Computed values

## OsSbS (space group P21/c)
Boltzmann equation in r2SCAN results
Wigner coherence term as a fraction of the total lattice thermal conductivity at 300 K (r2SCAN, Boltzmann transport): 0.0 %
directionally averaged lattice thermal conductivity κ<sub>L</sub> at 300 K from the r2SCAN phonon BTE: 28.41 W/m-K